First-principles data

According to r²SCAN, interstitial Na at the Si core of the 30° Shockley partial in SiC in F-43m (Burgers vector 1/6⟨112⟩, line along ⟨110⟩, glide plane (111), core structure: glide set, with its core atoms paired along the line, one defect per 12.3 Å of line) has a d_min(Na–X) in bulk, X = any neighboring atom, charge state +1 of 1.99 Å and a net charge on the sodium atom from Löwdin population analysis, for the bulk defect with total charge +1 of 0.80 e.